Computed values

r2SCAN meta-GGA run on Cu7 La1 Zn5 [Imm2] finished: resistivity times mean free path along worst axis = 15.1 ×10⁻¹⁶ Ω m²